First-principles data

Task: estimate the transition-state theory on HSE06-D3(BJ)//r2SCAN+rVV10 result for bis(ethylcyclopentadienyl)ruthenium adsorbed on a full inhibitor layer of trimethoxy(phenyl)silane (bound by SiPh(OMe)3 + H* → SiC8H11O2* + CH4O; 2.1 per nm²) on amorphous SiO2 with 4.1 OH per nm² (1.45 nm² cell) (remark: not checked against measurements; one patch of a glass that a learned potential made; the slab has a lower form; with estimated vibrations).
Answer: Arrhenius activation energy of molecular desorption (250 °C) 0.65 eV, log10 of the rate constant of molecular desorption in s⁻¹ (150 °C) 10.4, log10 of the rate constant of molecular desorption in s⁻¹ (250 °C) 12.0 and log10 of the rate constant of molecular desorption in s⁻¹ (350 °C) 12.9

Q: What does transition-state theory on HSE06-D3(BJ)//r2SCAN+rVV10 give for trimethylaluminium adsorbed on a full inhibitor layer of acetic acid (bound by AcOH + OH* → C2H3O2* + H2O; 5.4 per nm²) on a-Al2O3 (7.2 OH/nm²) (1.11 nm² surface unit cell) (remark: not checked against measurements; one patch of a glass that a learned potential made; the reference layer relaxed to a lower form; the slab has a lower form; with estimated vibrations)?
A: The Arrhenius activation energy of molecular desorption (250 °C) is 1.25 eV, the log10 of the rate constant of molecular desorption in s⁻¹ (150 °C) is 4.1, the log10 of the rate constant of molecular desorption in s⁻¹ (250 °C) is 7.0 and the log10 of the rate constant of molecular desorption in s⁻¹ (350 °C) is 8.9.

Task: estimate the transition-state theory on optB88-vdW//r2SCAN+rVV10 result for MoCl5 adsorbed on a full inhibitor layer of benzotriazole (bound by benzotriazole + NH2* → C6H4N3* + NH3; 3.4 per nm²), less one molecule per cell, on non-crystalline Si3N4 with 4.3 surface NH2 and 4.3 surface NH per square nanometer (1.16 nm² surface unit cell) (remark: not checked against measurements; one patch of a glass that a learned potential made; the slab has a lower form; with estimated vibrations).
Answer: Arrhenius activation energy of molecular desorption (400 °C) 1.39 eV, log10 of the rate constant of molecular desorption in s⁻¹ (250 °C) 5.7, log10 of the rate constant of molecular desorption in s⁻¹ (400 °C) 8.7 and log10 of the rate constant of molecular desorption in s⁻¹ (550 °C) 10.6

Task: estimate the transition-state theory on optB88-vdW//r2SCAN+rVV10 result for (cyclopentadienyl)tris(dimethylamido)hafnium adsorbed on a full inhibitor layer of trimethoxy(phenyl)silane (bound by SiPh(OMe)3 → SiC9H13O3* + ½ H2; 1.3 per nm²), less one molecule per cell, on clean W(110) (1.48 nm² surface unit cell) (remark: not checked against measurements; with estimated vibrations).
Answer: Arrhenius activation energy of molecular desorption (250 °C) 1.66 eV, log10 of the rate constant of molecular desorption in s⁻¹ (150 °C) 4.2, log10 of the rate constant of molecular desorption in s⁻¹ (250 °C) 8.0 and log10 of the rate constant of molecular desorption in s⁻¹ (350 °C) 10.6